Simulation summary

Task: estimate the r²SCAN+SOC result for electrons in the conduction band of sodium trithiophosphate in Cmc2$_{1}$.
Answer: (PF/τ)_max (300 K) 6.4 ×10¹⁰ W/(m K² s), (PF/τ)_max (600 K) 19 ×10¹⁰ W/(m K² s) and (PF/τ)_max (900 K) 31 ×10¹⁰ W/(m K² s)

Q: What does HSE06+SOC give for electrons in the conduction band of chalcopyrite zinc silicon phosphide?
A: The absolute Seebeck coefficient S(T = 300 K) at doping level N = 1e+18 cm⁻³ is -419 μV K⁻¹, the absolute Seebeck coefficient S(T = 300 K) at doping level N = 1e+19 cm⁻³ is -239 μV K⁻¹, the absolute Seebeck coefficient S(T = 300 K) at doping level N = 1e+20 cm⁻³ is -119 μV K⁻¹ and the absolute Seebeck coefficient S(T = 300 K) at doping level N = 1e+21 cm⁻³ is -33 μV K⁻¹.

Q: What does r²SCAN+U give for U$_{3}$MnK$_{2}$O$_{11}$ in R$\bar{3}$c?
A: The single-axis rms displacement u$_{rms}$ (K, 298 K) is 0.116 Å, the single-axis rms displacement u$_{rms}$ (Mn, 298 K) is 0.087 Å, the single-axis rms displacement u$_{rms}$ (U, 298 K) is 0.064 Å and the single-axis rms displacement u$_{rms}$ (O, 298 K) is 0.098 Å.

Q: What does r²SCAN give for Sn$_{2}$Ag$_{3}$Ge$_{3}$P$_{6}$ in I$\bar{4}$3m (temp. 600 K)?
A: The phonon frequency at 50% of cumulative κ$_{lat}$ (grain size 100 nm) is 36 cm-1 and the phonon frequency at 90% of cumulative κ$_{lat}$ (grain size 100 nm) is 302 cm-1.